Calculated properties

compound  symmetry  system  method  remark  result
cobalt disilicide  Fm-3m, no. 225  substrate-free layer, 1.77 nm thick, parallel to the (100) plane, 13 atomic layers, Si-terminated on both sides, T = 300 K, transport along [011]  r2SCAN meta-GGA  not checked against measurements  ballistic conductance per width (Fermi level shifted by -0.2 eV) 19.0 G₀/nm; ballistic conductance per width (Fermi level shifted by -0.1 eV) 19.5 G₀/nm; ballistic conductance per width (Fermi level shifted by +0.1 eV) 18.0 G₀/nm; ballistic conductance per width (Fermi level shifted by +0.2 eV) 16.6 G₀/nm
W  Im-3m  free-standing 1.19 nm thick (111) film, 13 atomic layers, 300 K, current along [10-1]  PBEsol + non-self-consistent spin-orbit coupling on rescaled r2SCAN geometries  not checked against measurements  ballistic conductance per width 7.13 G₀/nm; ballistic conductance per cross-sectional area 0.466 ×10¹⁵ S/m²; ratio to the bulk's ballistic conductance per area 0.566; ratio to the bulk's conductivity (at the same constant relaxation time) 0.211
molybdenum  Im-3m, no. 229  substrate-free layer, 1.18 nm thick, parallel to the (111) plane, 13-layer slab at 300 K, current in the [1-21] direction  RPBE on rescaled r2SCAN geometries  not checked against measurements  ballistic conductance per width (Fermi level shifted by -0.2 eV) 9.65 G₀/nm; ballistic conductance per width (Fermi level shifted by -0.1 eV) 9.15 G₀/nm; ballistic conductance per width (Fermi level shifted by +0.1 eV) 7.04 G₀/nm; ballistic conductance per width (Fermi level shifted by +0.2 eV) 7.89 G₀/nm
copper  Fm-3m, no. 225  substrate-free layer, 0.62 nm thick, parallel to the (111) plane, 3-layer slab at 300 K, current in the [1-21] direction  PBEsol on rescaled r2SCAN geometries  not checked against measurements  ballistic conductance per width (Fermi level shifted by -0.2 eV) 9.05 G₀/nm; ballistic conductance per width (Fermi level shifted by -0.1 eV) 9.36 G₀/nm; ballistic conductance per width (Fermi level shifted by +0.1 eV) 9.68 G₀/nm; ballistic conductance per width (Fermi level shifted by +0.2 eV) 9.75 G₀/nm
moly disilicide  I4/mmm, no. 139  substrate-free layer, 0.68 nm thick, parallel to the (110) plane, thickness: 3 atomic layers, top-side adsorbate: ordered Cl at 5.6 atoms/nm², temperature: 300 K, transport direction: [1-10]  PBEsol on rescaled r2SCAN geometries  not checked against measurements  ballistic conductance per width (Fermi level shifted by -0.2 eV) 2.93 G₀/nm; ballistic conductance per width (Fermi level shifted by -0.1 eV) 4.46 G₀/nm; ballistic conductance per width (Fermi level shifted by +0.1 eV) 4.94 G₀/nm; ballistic conductance per width (Fermi level shifted by +0.2 eV) 4.86 G₀/nm
nickel monoaluminide  Pm-3m, no. 221  substrate-free layer, 1.82 nm thick, parallel to the (110) plane, thickness: 9 atomic layers, top-side adsorbate: ordered F at 8.6 atoms/nm², temperature: 300 K, transport direction: [1-10]  r2SCAN meta-GGA  not checked against measurements  ballistic conductance per width 19.7 G₀/nm; ballistic conductance per cross-sectional area 0.839 ×10¹⁵ S/m²; ratio to the bulk's ballistic conductance per area 0.816; ratio to the bulk's conductivity (at the same constant relaxation time) 0.656; ratio to the clean film's ballistic conductance (along the same crystal direction) 0.937
Ru  P63/mmc  free-standing 0.7 nm thick (10-10) film, 6 atomic layers, both faces Ru-terminated and cut 0.78 Å above the next layer, with 8.7 N atoms/nm² adsorbed in an ordered layer on the top face, 300 K, current along [1-210]  r2SCAN meta-GGA  not checked against measurements; magnetic here, unlike the bulk, perhaps spuriously; functionals differ widely on its moments  ballistic conductance per width 11.4 G₀/nm; ballistic conductance per cross-sectional area 1.26 ×10¹⁵ S/m²; ratio to the bulk's ballistic conductance per area 0.863; ratio to the bulk's conductivity (at the same constant relaxation time) 0.617; share of the ballistic conductance in the majority spin channel 52 %; ratio to the clean film's ballistic conductance (along the same crystal direction) 0.775
elemental rhodium  Fm-3m, no. 225  substrate-free layer, 0.95 nm thick, parallel to the (100) plane, 5-layer slab at 300 K, current in the [011] direction  PBEsol on rescaled r2SCAN geometries  not checked against measurements  ballistic conductance per width 21.9 G₀/nm; ballistic conductance per cross-sectional area 1.79 ×10¹⁵ S/m²; ratio to the bulk's ballistic conductance per area 0.771; ratio to the bulk's conductivity (at the same constant relaxation time) 0.591
ruthenium monoaluminide  Pm-3m, no. 221  substrate-free layer, 1.94 nm thick, parallel to the (100) plane, 13 atomic layers, Al-terminated on both sides, T = 300 K, transport along [011]  PBEsol + non-self-consistent spin-orbit coupling on rescaled r2SCAN geometries  not checked against measurements  ballistic conductance per width 25.2 G₀/nm; ballistic conductance per cross-sectional area 1.01 ×10¹⁵ S/m²; ratio to the bulk's ballistic conductance per area 0.755; ratio to the bulk's conductivity (at the same constant relaxation time) 0.747
cobalt metal  Fm-3m, no. 225  substrate-free layer, 0.69 nm thick, parallel to the (100) plane, 4-layer slab at 300 K, current in the [011] direction  DFT (PBEsol)  not checked against measurements; a lower magnetic state may have been missed  ballistic conductance per width 14.1 G₀/nm; ballistic conductance per cross-sectional area 1.58 ×10¹⁵ S/m²; ratio to the bulk's ballistic conductance per area 0.949; ratio to the bulk's conductivity (at the same constant relaxation time) 0.945; share of the ballistic conductance in the majority spin channel 36 %
Ir  Fm-3m  free-standing 0.89 nm thick (111) film, 4 atomic layers, 300 K, current along [1-21]  PBEsol + non-self-consistent spin-orbit coupling on rescaled r2SCAN geometries  not checked against measurements  ballistic conductance per width (Fermi level shifted by -0.2 eV) 18.9 G₀/nm; ballistic conductance per width (Fermi level shifted by -0.1 eV) 18.0 G₀/nm; ballistic conductance per width (Fermi level shifted by +0.1 eV) 17.1 G₀/nm; ballistic conductance per width (Fermi level shifted by +0.2 eV) 17.6 G₀/nm
nickel monosilicide  Pnma, no. 62  substrate-free layer, 0.67 nm thick, parallel to the (010) plane, thickness: 4 atomic layers, top-side adsorbate: ordered F at 3.5 atoms/nm², temperature: 300 K, transport direction: [001]  PBEsol on rescaled r2SCAN geometries  not checked against measurements  ballistic conductance per width 3.25 G₀/nm; ballistic conductance per cross-sectional area 0.378 ×10¹⁵ S/m²; ratio to the bulk's ballistic conductance per area 0.740; ratio to the bulk's conductivity (at the same constant relaxation time) 0.370; ratio to the clean film's ballistic conductance (along the same crystal direction) 0.778